Calculated properties

With SCAN+rVV10, we obtain for Se_N in Ti3InN (space group R-3m, no. 166) (substituted fraction x = 1/7) (remark: doubtful: a missing or small moment may come from starting with too little spin, or none) a total magnetization of the cell of 0.104 Bohr magnetons and a largest single-site spin moment (m_max) of 0.024 Bohr magnetons.
With WC, we obtain for Li_Mg (site 3 of 3) in Mg3ZnO4 (space group C2/m, no. 12) (substituted fraction x = 1/12) a total magnetization of the cell of 0.988 Bohr magnetons and a largest single-site spin moment (m_max) of 0.171 Bohr magnetons.
With HSE12s, we obtain for Ir_Fe in Fe (iron) (space group Fm-3m, no. 225) (substituted fraction x = 1/27) (remark: doubtful: the cells may be in different spin or electronic states, so their differences needn't come from the stated change) a total magnetization of the cell of 85.59 Bohr magnetons.
With rVV10, we obtain for Mo_In (site 1 of 3) in In7Te10 (space group R32, no. 155) (substituted fraction x = 1/14) a total magnetization of the cell of 0.995 Bohr magnetons and a largest single-site spin moment (m_max) of 0.849 Bohr magnetons.
Calculations on neutral Li_i in TeSO4 (space group Cc, no. 9) (24 atoms/cell) with r²SCAN yield a total magnetization of the cell of 1 Bohr magnetons.
With r²SCAN, we obtain for neutral Li_i in K2LiSb (space group Cmcm, no. 63) (32 atoms/cell) (remark: doubtful: the moment doesn't fit the electron count, so bands are partly filled on this k-mesh) a total magnetization of the cell of 0.750 Bohr magnetons and a largest single-site spin moment (m_max) of 0.071 Bohr magnetons.
Calculations on neutral Vac_B (3-fold site) in CaB2O4 (calcium metaborate) (space group P1, no. 1) (28 atoms/cell) with r²SCAN yield a total magnetization of the cell of 1 Bohr magnetons and a largest single-site spin moment (m_max) of 0.716 Bohr magnetons.
With r²SCAN+rVV10, we obtain for Zn_Cu in CsCu3O2 (space group P-3m1, no. 164) (substituted fraction x = 1/18) a total magnetization of the cell of 1 Bohr magnetons and a largest single-site spin moment (m_max) of 0.144 Bohr magnetons.
With GGA-PBEsol, we obtain for P_Se (next to 1 Ga and 3 V) in V3CoGaSe8 (space group R3m, no. 160) (substituted fraction x = 1/16) a total magnetization of the cell of 5.737 Bohr magnetons and a largest single-site spin moment (m_max) of 0.909 Bohr magnetons.
Calculations on Rh_Mo in 3R-molybdenum disulphide (space group R3m, no. 160) (substituted fraction x = 1/16) with GGA-PBEsol yield a total magnetization of the cell of 2.929 Bohr magnetons and a largest single-site spin moment (m_max) of 0.589 Bohr magnetons.
With WC, we obtain for Zn_Al in AgAlGeO4 (space group I-4, no. 82) (substituted fraction x = 1/5) a total magnetization of the cell of 1 Bohr magnetons and a largest single-site spin moment (m_max) of 0.112 Bohr magnetons.
With r²SCAN, we obtain for a neutral Mn-on-Hf antisite in MnHfF6 (space group Fm-3m) (32-atom cell) a total magnetization of the cell of 23 Bohr magnetons and a largest single-site spin moment (m_max) of 4.452 Bohr magnetons.